With scalar-relativistic Hartree-Fock, we obtain for a pair of neutral V and Xe atoms in vacuum (most stable electronic state found within the spin-unrestricted approach) (remark: unlike r2SCAN's) a number of spin-up minus spin-down electrons with the atoms 0.35 Å apart of 3, a number of spin-up minus spin-down electrons with the atoms 0.8 Å apart of 3, a number of spin-up minus spin-down electrons with the atoms 0.9 Å apart of 3 and a number of spin-up minus spin-down electrons with the atoms 3 Å apart of 3. With scalar-relativistic CCSD(T), we obtain for a pair of neutral Ar and Kr atoms in vacuum (most stable electronic state found within the spin-unrestricted approach) (remark: unlike r2SCAN's) a number of spin-up minus spin-down electrons with the atoms 1.1 Å apart of 0.00. Calculations on a pair of neutral Ne and P atoms in vacuum (most stable electronic state found within the spin-unrestricted approach) with scalar-relativistic r2SCAN yield a number of spin-up minus spin-down electrons with the atoms 0.1 Å apart of 1, a number of spin-up minus spin-down electrons with the atoms 0.125 Å apart of 1, a number of spin-up minus spin-down electrons with the atoms 0.15 Å apart of 1, a number of spin-up minus spin-down electrons with the atoms 0.2 Å apart of 1, a number of spin-up minus spin-down electrons with the atoms 0.25 Å apart of 1 and a number of spin-up minus spin-down electrons with the atoms 0.3 Å apart of 1. Calculations on a pair of neutral Rb and Sb atoms in vacuum (most stable electronic state found within the spin-unrestricted approach) with scalar-relativistic CCSD(T) (remark: unlike r2SCAN's) yield a number of spin-up minus spin-down electrons with the atoms 2.4 Å apart of 0.00. Calculations on a pair of neutral Be and Nb atoms in vacuum (most stable electronic state found within the spin-unrestricted approach) with scalar-relativistic MP2 (remark: unlike r2SCAN's) yield a number of spin-up minus spin-down electrons with the atoms 0.4 Å apart of 1. Calculations on an isolated pair of neutral N and Sc atoms (lowest electronic state found, spin-unrestricted) with scalar-relativistic r2SCAN (remark: spin-contaminated, so the true ground state's may differ) yield a number of spin-up minus spin-down electrons with the atoms 0.125 Å apart of 0.00, a number of spin-up minus spin-down electrons with the atoms 0.15 Å apart of 0.00, a number of spin-up minus spin-down electrons with the atoms 0.2 Å apart of 0.00, a number of spin-up minus spin-down electrons with the atoms 0.25 Å apart of 0.00, a number of spin-up minus spin-down electrons with the atoms 0.3 Å apart of 0.00 and a number of spin-up minus spin-down electrons with the atoms 0.35 Å apart of 0.00. With scalar-relativistic CCSD(T), we obtain for an isolated pair of neutral Sc and Rh atoms (lowest electronic state found, spin-unrestricted) (remark: unlike r2SCAN's) a number of spin-up minus spin-down electrons with the atoms 0.45 Å apart of 2 and a number of spin-up minus spin-down electrons with the atoms 0.5 Å apart of 2. With scalar-relativistic LDA, we obtain for a pair of neutral H and Cs atoms in vacuum (most stable electronic state found within the spin-unrestricted approach) (remark: unlike r2SCAN's) a number of spin-up minus spin-down electrons with the atoms 0.2 Å apart of 0.00, a number of spin-up minus spin-down electrons with the atoms 0.3 Å apart of 0.00, a number of spin-up minus spin-down electrons with the atoms 0.35 Å apart of 0.00 and a number of spin-up minus spin-down electrons with the atoms 0.9 Å apart of 0.00. With scalar-relativistic CCSD(T), we obtain for a pair of neutral Ne and Mn atoms in vacuum (most stable electronic state found within the spin-unrestricted approach) (remark: unlike r2SCAN's) a number of spin-up minus spin-down electrons with the atoms 0.3 Å apart of 1, a number of spin-up minus spin-down electrons with the atoms 0.45 Å apart of 1, a number of spin-up minus spin-down electrons with the atoms 0.8 Å apart of 1 and a number of spin-up minus spin-down electrons with the atoms 1.3 Å apart of 5. With scalar-relativistic r2SCAN, we obtain for an isolated pair of neutral Al and Tl atoms (lowest electronic state found, spin-unrestricted) a number of spin-up minus spin-down electrons with the atoms 1.3 Å apart of 2, a number of spin-up minus spin-down electrons with the atoms 1.4 Å apart of 2, a number of spin-up minus spin-down electrons with the atoms 1.5 Å apart of 2, a number of spin-up minus spin-down electrons with the atoms 1.6 Å apart of 2, a number of spin-up minus spin-down electrons with the atoms 1.8 Å apart of 2 and a number of spin-up minus spin-down electrons with the atoms 2 Å apart of 2. Calculations on a pair of neutral S and Xe atoms in vacuum (most stable electronic state found within the spin-unrestricted approach) with scalar-relativistic LDA (remark: unlike r2SCAN's) yield a number of spin-up minus spin-down electrons with the atoms 2.6 Å apart of 0.00. Calculations on a pair of neutral Ni and Pt atoms in vacuum (most stable electronic state found within the spin-unrestricted approach) with scalar-relativistic r2SCAN yield a number of spin-up minus spin-down electrons with the atoms 1.4 Å apart of 2, a number of spin-up minus spin-down electrons with the atoms 1.5 Å apart of 2, a number of spin-up minus spin-down electrons with the atoms 1.6 Å apart of 2, a number of spin-up minus spin-down electrons with the atoms 1.8 Å apart of 2 and a number of spin-up minus spin-down electrons with the atoms 2 Å apart of 2. With scalar-relativistic r2SCAN, we obtain for a pair of neutral Ne and Ni atoms in vacuum (most stable electronic state found within the spin-unrestricted approach) a number of spin-up minus spin-down electrons with the atoms 0.15 Å apart of 0.00, a number of spin-up minus spin-down electrons with the atoms 0.2 Å apart of 0.00, a number of spin-up minus spin-down electrons with the atoms 0.25 Å apart of 0.00, a number of spin-up minus spin-down electrons with the atoms 0.3 Å apart of 2, a number of spin-up minus spin-down electrons with the atoms 0.35 Å apart of 0.00 and a number of spin-up minus spin-down electrons with the atoms 0.4 Å apart of 0.00. With scalar-relativistic CCSD(T), we obtain for an isolated pair of neutral Li and Sr atoms (lowest electronic state found, spin-unrestricted) (remark: unlike r2SCAN's) a number of spin-up minus spin-down electrons with the atoms 0.7 Å apart of 1, a number of spin-up minus spin-down electrons with the atoms 0.8 Å apart of 1, a number of spin-up minus spin-down electrons with the atoms 0.9 Å apart of 1, a number of spin-up minus spin-down electrons with the atoms 1 Å apart of 1, a number of spin-up minus spin-down electrons with the atoms 1.1 Å apart of 1 and a number of spin-up minus spin-down electrons with the atoms 1.2 Å apart of 1. With scalar-relativistic CCSD(T), we obtain for a pair of neutral He and Mn atoms in vacuum (most stable electronic state found within the spin-unrestricted approach) (remark: unlike r2SCAN's) a number of spin-up minus spin-down electrons with the atoms 0.35 Å apart of 3. With scalar-relativistic ωB97M-V, we obtain for a pair of neutral Zr and I atoms in vacuum (most stable electronic state found within the spin-unrestricted approach) (remark: unlike r2SCAN's) a number of spin-up minus spin-down electrons with the atoms 1.6 Å apart of 1 and a number of spin-up minus spin-down electrons with the atoms 2.4 Å apart of 1. With scalar-relativistic ωB97M-V, we obtain for an isolated pair of neutral Mg and Fe atoms (lowest electronic state found, spin-unrestricted) (remark: unlike r2SCAN's) a number of spin-up minus spin-down electrons with the atoms 1 Å apart of 0.00. With scalar-relativistic r2SCAN, we obtain for a pair of neutral Cd and Bi atoms in vacuum (most stable electronic state found within the spin-unrestricted approach) a number of spin-up minus spin-down electrons with the atoms 0.4 Å apart of 1, a number of spin-up minus spin-down electrons with the atoms 0.45 Å apart of 1, a number of spin-up minus spin-down electrons with the atoms 0.5 Å apart of 1, a number of spin-up minus spin-down electrons with the atoms 0.7 Å apart of 1, a number of spin-up minus spin-down electrons with the atoms 0.8 Å apart of 1 and a number of spin-up minus spin-down electrons with the atoms 0.9 Å apart of 1. With scalar-relativistic r2SCAN, we obtain for a pair of neutral Co and W atoms in vacuum (most stable electronic state found within the spin-unrestricted approach) a number of spin-up minus spin-down electrons with the atoms 1.3 Å apart of 3, a number of spin-up minus spin-down electrons with the atoms 1.4 Å apart of 3, a number of spin-up minus spin-down electrons with the atoms 1.5 Å apart of 3, a number of spin-up minus spin-down electrons with the atoms 1.6 Å apart of 3 and a number of spin-up minus spin-down electrons with the atoms 1.8 Å apart of 3. With scalar-relativistic Hartree-Fock, we obtain for a pair of neutral Y and Pd atoms in vacuum (most stable electronic state found within the spin-unrestricted approach) (remark: unlike r2SCAN's) a number of spin-up minus spin-down electrons with the atoms 0.45 Å apart of 5 and a number of spin-up minus spin-down electrons with the atoms 0.5 Å apart of 3. With scalar-relativistic ωB97M-V, we obtain for a pair of neutral I and Hf atoms in vacuum (most stable electronic state found within the spin-unrestricted approach) (remark: unlike r2SCAN's) a number of spin-up minus spin-down electrons with the atoms 0.4 Å apart of 3 and a number of spin-up minus spin-down electrons with the atoms 1.6 Å apart of 1. Calculations on a pair of neutral H and Ir atoms in vacuum (most stable electronic state found within the spin-unrestricted approach) with scalar-relativistic CCSD(T) (remark: unlike r2SCAN's) yield a number of spin-up minus spin-down electrons with the atoms 0.6 Å apart of 2, a number of spin-up minus spin-down electrons with the atoms 0.7 Å apart of 2 and a number of spin-up minus spin-down electrons with the atoms 0.8 Å apart of 2. Calculations on a pair of neutral Co and La atoms in vacuum (most stable electronic state found within the spin-unrestricted approach) with scalar-relativistic r2SCAN (remark: spin-contaminated, so the true ground state's may differ) yield a number of spin-up minus spin-down electrons with the atoms 0.6 Å apart of 0.00, a number of spin-up minus spin-down electrons with the atoms 1.4 Å apart of 0.00, a number of spin-up minus spin-down electrons with the atoms 1.5 Å apart of 0.00 and a number of spin-up minus spin-down electrons with the atoms 1.6 Å apart of 0.00. Calculations on a pair of neutral H and Ta atoms in vacuum (most stable electronic state found within the spin-unrestricted approach) with scalar-relativistic r2SCAN yield a number of spin-up minus spin-down electrons with the atoms 0.3 Å apart of 6, a number of spin-up minus spin-down electrons with the atoms 0.35 Å apart of 6, a number of spin-up minus spin-down electrons with the atoms 0.4 Å apart of 6, a number of spin-up minus spin-down electrons with the atoms 0.45 Å apart of 4, a number of spin-up minus spin-down electrons with the atoms 0.5 Å apart of 4 and a number of spin-up minus spin-down electrons with the atoms 0.6 Å apart of 2.